Simulation summary

Experiment gives MnGeN2 (Pna21) an ordered moment of 3.5 μB (for Mn, 298 K).
Q: What does DFT (PBE) give for MnGeN2 (P3m1) (remark: not the ground state)?
A: The mean carrier speed at the Fermi energy is 2.545 10⁵ m/s and the maximum spin magnetic moment on a single atom is 2.382 Bohr magnetons.

Task: estimate the vdW-DF-C09 result for LaIr5 (P6/mmm).
Answer: average DOS within approximately ±0.2 eV of the Fermi level 1.294 states/eV per atom

As measured, OsSi (P213) has a band gap of 0.34 eV (cubic).
Q: What does hybrid DFT (HSE06) give for FeSi-type OsSi (P213)?
A: The calculated Eg (direct) is 1.185 eV.

Task: estimate the DFT (PBE) result for TiV2As (I4/mcm).
Answer: ΔHf -0.24 eV atom⁻¹

Q: What does DFT (PBEsol) give for Au2CoSn (Fm-3m)?
A: The mean atomic volume is 16.6 Å3/atom.

Task: estimate the DFT (PBEsol) result for ZrPtGeSi (Pm).
Answer: theoretical density 9.499 g/cm^3, mean nearest-neighbour distance 2.573 Å, cell parameter a 6.294 Å, b 3.123 Å, cell length c 6.883 Å and ∠(a, c) of the conventional cell 90.29 degrees

Q: What does Stillinger-Weber (force field) give for ordered ZnTe0.75S0.25 (Cm) (remark: without LO-TO splitting)?
A: The highest Γ-point phonon frequency is 406 cm-1.

Q: What does MACE-MPA-0 (machine-learned potential) give for SrNbO3 (Imma)?
A: The ΔHf is -2.92 eV atom⁻¹.

Task: estimate the PET-OMat-S (machine-learned potential) result for WMo5 (P2/m) (-1.5% axial strain along [100] at fixed cross-section).
Answer: energy difference ΔE with respect to the unstrained lattice 4.487 meV/atom and uniaxial stress (+ tensile, − compressive) -6.231 GPa

Task: estimate the DFT (PBEsol) result for WCo2 (P-3m1).
Answer: theoretical density 13.47 g/cm^3, mean nearest-neighbour distance 2.495 Å, cell parameter a 2.636 Å, cell length c 6.183 Å and mean W-site bond distance (CN = 12) 2.633 Å

Q: What does SevenNet-0 (machine-learned potential) give for LaCuAl3 (I4mm) (same cell size and shape as LaAuAl3) (remark: without LO-TO splitting)?
A: The highest Γ-point phonon frequency is 267 cm-1.

Task: estimate the DFT (PBEsol) result for GaBAs2 (R3m) (ε_biax = +2% in the (10-10) plane, all other strains zero) (remark: without LO-TO splitting).
Answer: highest Γ-point phonon frequency 609 cm-1

Q: What does DFT (r2SCAN) give for ZrTi3Si3Ge (Pm) (+3.6% biaxial strain in the (001) plane)?
A: The calculated band-gap energy is 0.00 eV.

Q: What does DFT (PBEsol) give for SbTe4 (P4/mcc)?
A: The mean atomic volume is 31.9 Å3/atom.

Q: What does DFT (PBEsol) give for Sr2HfTiO6 (Pmm2) (+1.5% biaxial strain in the (100) plane)?
A: The cell parameter a is 3.974 Å, the b is 8.052 Å, the cell length c is 4.119 Å, the theoretical density is 6.270 g/cm^3, the mean nearest-neighbour distance is 2.086 Å and the minimum first-shell coordination distance d_min of Hf is 1.998 Å.

Task: estimate the MACE-MPA-0 (machine-learned potential) result for LaMn2SbBi (P3m1).
Answer: modulus of rigidity (Hill average) 11.61 GPa, E_VRH 32.18 GPa, second-order elastic constant C11 75.01 GPa, second-order elastic constant C12 22.06 GPa, second-order elastic constant C13 38.26 GPa and second-order elastic constant C33 80.34 GPa